First-principles data

* SiOCH model surface of methylated a-SiO₂ (2.8 Si-CH₃/nm², 1.4 OH/nm²), reaction O-[C3H9Si]* + Si2Cl6 → O-Si(SiCl3)Cl2* + [C3H9Si]Cl at a full inhibitor layer of (dimethylamino)trimethylsilane (bound by SiMe3(NMe2) + H* → SiC3H9* + C2H7N; 0.7 per nm²), 1.45 nm² periodic slab model: r²SCAN+rVV10 (remark: an unconfirmed saddle; one patch of a glass that a learned potential made; the slab may have a lower form) transition-state Bader charge of the reacting O atom -1.69 e, transition-state Bader charge of the reacting Cl atom -0.72 e
* B4 zinc monoxide, Zn-site As, charge +1, atom: O with 1 As at 1.84 Å and 3 Zn at 2.07 to 2.13 Å, 1.8 Å from the defect: HSE06 ΔSCF on r²SCAN geometries (remark: such values missed their lab check) O 1s core-level shift (CLS) referenced to the ideal bulk crystal 1.50 eV
* 4H-carborundum, B in an interstitial position, 4H polytype, charge +3, atom: B with 4 C at 1.74 Å and 6 Si at 2.30 to 2.31 Å, part of the defect: r²SCAN ΔSCF (remark: such values missed their lab check, which had only other elements) B 1s core-level shift with respect to B_Si in the -1 charge state 4.81 eV, initial-state contribution to the B 1s core-level shift relative to substitutional B on the Si site in charge state -1 4.92 eV, final-state component of the B 1s CLS (vs. B_Si with q = -1) -0.11 eV
* Ru(tmm)(CO)3 adsorbed on Ru(0001) precovered with 7.5 NH per nm², 1.59 nm² cell, tmm: trimethylenemethane: optB88-vdW//rev-vdW-DF2 (remark: the same calculation in rev-vdW-DF2 missed its lab check on clean surfaces; an adsorbed state may be short-lived) shift in adsorption energy vs. the clean surface (positive if weaker) 0.82 eV
* AlNTi₂ [P6₃/mmc], H bound to the N vacancy, H coordinated by 6 Ti, vacancy formation energy included, H referenced to H₂ gas and removed N to elemental N: PBEsol on rescaled r²SCAN geometries (remark: not checked against measurements) E_sol (no ZPE) 3.96 eV, ΔE_sol (with r2SCAN ZPE correction) 3.99 eV
* (100) slab in vacuum with 8 cation layers cleaved from bulk rock-salt MgO (space group Fm-3m), clean slab: one-shot HSE06 on r²SCAN+rVV10 orbitals and geometries (remark: not checked against measurements; the k-mesh can miss a band edge) bulk-referenced electron affinity (average of the two surfaces) -0.35 eV
* non-crystalline InGaZnO₄, Zn atom (neighbours O at 1.94, 1.99 and 2.12 Å; H at 1.54 Å; nearest metal Zn at 3.05 Å; 1.54 Å from the defect) at an O vacancy holding one H (charge -1; as H on metal; the missing O was bonded to 2 Ga and 2 Zn; nearest metals Zn at 2.0 Å, Ga at 2.0 Å, Zn at 2.0 Å, Ga at 2.4 Å and Zn at 3.3 Å): LAK ΔSCF on r²SCAN geometries (remark: not checked against measurements; a learned potential made the glass; metals trap two of the electrons, and in HSE06 such forms are almost never as stable as charge +1; without the cell's charged background, about 0.2 eV higher per unit of positive charge) Zn 2p BE shift vs. mean Zn BE of the defect-free film -0.03 eV
* reaction Ru(acac)2* → Ru(acac)* + acac* on Al-terminated RuAl(100), acac: acetylacetonate: RPBE//rev-vdW-DF2 (remark: this method puts whole depositions too far uphill) ΔE_rxn (species adsorbed separately) 0.11 eV
* OH-terminated amorphous HfO₂ (6.7 OH nm⁻²), tetrakis(dimethylamido)hafnium adsorbed on a full inhibitor layer of methanesulfonic acid (bound by MeSO3H + OH* → CH3SO3* + H2O; 4.2 per nm²), less one molecule per cell,, 1.19 nm² periodic slab, gas held at 10 Pa: transition-state theory on r²SCAN+rVV10 (remark: not checked against measurements; one patch of a glass that a learned potential made; the reference layer relaxed to a lower form; with estimated vibrations) log10 of the equilibrium fractional coverage of the molecular (non-dissociated) precursor state at 250 °C, ignoring its reactions -7.4
* Co_Ir at the Σ5 (310)[001] STGB of CsCl-type IrAl, area per solute atom of 0.85 nm²: DFT (PBEsol) (remark: not checked against measurements) ΔE_seg for the lowest-energy segregation site, bulk IrAl substitutional reference (negative = attractive) 0.20 eV
* amorphous multicomponent oxide with In, Ga and Zn cations in a mole ratio of 5:1:6, In atom (bonded to 4 O; to 5 O without the defect; 2.47 Å from the defect) at an O vacancy (charge +2; the missing O was bonded to 2 In and 2 Zn; nearest metals In at 2.5 Å, Zn at 2.6 Å, Zn at 2.6 Å, Zn at 2.6 Å and In at 2.7 Å): LAK on r²SCAN geometries (remark: such values missed their lab check, which had only other elements; a learned potential made the glass) ¹¹⁵In C_Q 381 MHz
* AlN (wurtzite), Yb content 16.7% of cation sites, unstressed, disorder represented by a single Al₄₀Yb₈N₄₈ quasirandom cell: r²SCAN+rVV10 (remark: not checked against measurements) a-axis lattice constant 3.212 Å, unit-cell edge c 5.052 Å
* amorphous Al₂O₃ with a surface OH density of 7.2 nm⁻², C atom (in C2F3O2; bonded to 3 F and C) of reacted CF3COOH (split into C2F3O2 (on Al) and H (on O)), surface coverage 0.90 nm⁻²: r²SCAN ΔSCF on r²SCAN+rVV10 geometries (remark: its lab check passed, but had no case like this; one small patch, and a learned potential made the glass; the surface is metastable, as it has a lower form; other products may be lower) C 1s binding energy (referenced to the vacuum level of the adsorbate-free surface, calibrated to one measured line) 297.75 eV
* c-elemental silicon, Os in an interstitial position, charge -1, spin 1/2, about D2d symmetry, nucleus: Si with 4 Si at 2.35 to 2.38 Å and 1 Os at 2.70 Å, 2.7 Å from the atom with the most spin, mean of 4 alike: PBEsol on HSE06 geometries (remark: rough, as it's sensitive to the k-mesh; the isotropic part lacks core polarization) ²⁹Si isotropic hf coupling (A_xx + A_yy + A_zz)/3 6.73 MHz, ²⁹Si anisotropic HFCC A_aniso (A∥ = A_iso + 2A_aniso) 0.54 MHz
* wurtzite AlN with Sc on 50% of the cation sites, with the dopants filling adjacent basal planes in turn, stress-free, Al24Sc24N48 cell: hybrid DFT (HSE06) (remark: this method missed its lab check) calculated E_gap (counting any defect levels) 4.5 eV
* the reaction Al(CH3)* → Al* + CH3* on Mo(111): rev-vdW-DF2 (remark: this method puts whole depositions too far uphill) ΔE_rxn (species adsorbed separately) -0.21 eV
* HCl adsorption complex on clean Re(0001), coverage 0.95 per nm², reacted: split into Cl (on Re) and H (on Re), 1 Cl-H bond opened: RPBE (remark: the same calculation in r2SCAN+rVV10 missed its lab check; other products may be lower) energy change on reactive adsorption of the gas-phase molecule (negative if exothermic) -1.74 eV
* freestanding rutile-type TiO₂ (P42/mnm) nanosheet with (110) faces and a thickness of 6 cation layers, clean slab: LDA on r²SCAN+rVV10 geometries (remark: not checked against measurements) surface formation energy (mean of both faces) 0.8 J/m², vacuum-level difference ΔE_vac between the two sides (absolute value) 0.00 eV
* amorphous In-Ga oxide (In:Ga = 1:2), O atom (bonded to 3 Ga; 3.70 Å from the defect) at interstitial H (charge -1; as a hydroxyl; nearest metals Ga at 2.4 Å, In at 2.5 Å, In at 2.8 Å, Ga at 2.9 Å and Ga at 3.0 Å): HSE06 on r²SCAN geometries (remark: such values missed their lab check; a learned potential made the glass; it may ionize in a larger cell; metals trap two of the electrons, and in HSE06 such forms are almost never as stable as charge +1) ¹⁷O C_Q 6.43 MHz
* 3C-gallium monophosphide, P-site F, defect charge +2, F in a relaxed off-site position, scattering by free carriers excluded, 1e20 defects per cm³: PBEsol (partly with r²SCAN force constants) + T-matrix and Boltzmann transport (remark: the same calculation in r2SCAN missed its lab check on dopants that give free carriers; the defect's scattering is probably a little low) lattice thermal conductivity reduction at 300 K 73 %, increase in inverse thermal conductivity at 300 K 28 m K/kW
* dissociation of adsorbed SiH₃SiH₂SiH₂ to adsorbed SiH₃SiH₂ and SiH₂ on Sc/Si-terminated ScSi(010) (c < a < b setting): r²SCAN+rVV10//rev-vdW-DF2 (remark: the same calculation in rev-vdW-DF2 missed its lab check; the program warned about an electronic state) activation energy from the adsorbed reactant 0.73 eV
* bare C54-TiSi2(001), reaction Ru(acac)2(CO)2 → Ru(acac)(CO)2* + acac* (with further changes of bonds; Ru(acac)2(CO)2 = bis(acetylacetonato)dicarbonylruthenium), 1.57 nm² cell: r²SCAN+rVV10 (remark: this method missed its lab check on barriers; a higher saddle may lie on the way; a lower, reacted state exists; crowded by its periodic images; includes a rearrangement of the surface; other bonds change too; the adsorbed molecule has a nearly broken bond; the slab has a lower form) activation energy from the adsorbed state 1.24 eV
* Hf₀.₅Zr₀.₅O₂ in the polar orthorhombic Pca2_1 structure doped with Si at 6.25% of cation sites and containing uncompensated O vacancies at 3.12% of O sites, σ = 0, Hf₁₅Zr₁₅Si₂O₆₂ SQS (one configuration), homogeneous P reversal through Pbcm, O anions traversing the metal planes: HSE06 on r²SCAN+rVV10 geometries (remark: not checked against measurements; the polar phase is strongly distorted) energy barrier for polarization reversal 213.7 meV per formula unit
* S substituting for Al at the metastable form of the coincidence interface of RuAl(110) with O-terminated α-quartz SiO2(0001), one solute atom per 1.26 nm², with SiO₂ strained 1.1% and -1% to fit a 10:6 surface-cell match at 0° rotation: DFT (PBEsol) (remark: the same calculation in r2SCAN missed its lab check; an idealized interface, with no sites tried inside the SiO2; the partner has distorted; the clean interface may be only metastable; the interface was relaxed in a higher electronic state; the conductor would break within itself first; the fracture surfaces are metastable; the bare oxygen-rich face may have a lower form) change in ideal work of separation per segregant atom, Rice-Wang thermodynamic model, segregant on the RuAl fracture surface (negative if embrittling) -1.32 eV